Computed values

SrNbNiAs2 in I-4m2 | DFT (PBEsol) | elastic constant C33: 90.71 GPa | elastic constant C44: 23.99 GPa | Poisson's ratio (Hill average): 0.343 | longitudinal speed of sound in a polycrystal: 4.184 km/s | transverse speed of sound in a polycrystal: 2.045 km/s | elastic Debye temperature: 251.5 K
PdSeO4 (palladium(II) selenate) in C2/c, #15, uniaxial strain ε = +3.6% along [100] | DFT-LDA | calculated smallest direct gap: 1.431 eV
MnGa2Al6 in P-62m, #189 | HSE06 hybrid DFT | density of states within about 0.2 eV of the Fermi level: 0.260 states/eV per atom
K2HgSiSe4 in I-42m, #121, uniaxial strain ε = +1.2% along [001] | r2SCAN meta-GGA | calculated band gap: 2.14 eV